Simulation summary

CaZnCl4 (space group I41/a); PBEsol+D3(BJ); E_form -2.01 eV atom⁻¹
Tl3K2RbI6 (space group No. 12); r2SCAN meta-GGA; E_form -1.35 eV atom⁻¹
PtFe2B2 (space group No. 127); SevenNet-l3i5 (machine-learned potential); E_form -0.23 eV atom⁻¹
ordered CSi0.5Ge2.5 (space group No. 6); r2SCAN meta-GGA; E_form 0.36 eV atom⁻¹